Simulation summary

## AlB5V4 (space group No. 38), at 3 GPa
r²SCAN results
longest distance from V to its first shell of neighbours: 2.366 Å
change in volume: -1.315 %

## InAlS2Se (space group Cmc21), +1.5% biaxial strain in the (010) plane
HSE06+D3 results
longest distance from Al to its first shell of neighbours: 2.417 Å
strain normal to the (010) plane: -1.164 %

## Ge2Pu (space group No. 15), +2.25% uniaxial strain along [001], other dimensions held
PBEsol results
remark: doubtful: the cells may differ in a second way, such as a distortion that only some of them made, so their differences needn't come from the stated change
mean distance to the nearest neighbour: 2.647 Å
shortest distance from Ge to its first shell of neighbours: 2.444 Å
longest distance from Ge to its first shell of neighbours: 2.552 Å

## Mn2Na2NiO6 (space group No. 146), on the lattice of NiAg2Mn2O6
TM results
largest spin moment on one atom: 2.730 μB

## BrCl3Ta (space group No. 12)
HSE06+D3(BJ) results
formation energy: -1.42 eV per atom

## CLaSi2W2 (space group No. 123)
vdW-DF2 results
density of states within about 0.2 eV of the Fermi level: 0.461 states/eV per atom

## IrF4 (iridium tetrafluoride) (space group No. 43), +1% biaxial strain in the (100) plane
PBEsol results
volume: 13.1 Å³ per atom

## Fe3PtNi4 (space group C2/m), -1.5% biaxial strain in the (010) plane
TM results
calculated band gap: 0.00 eV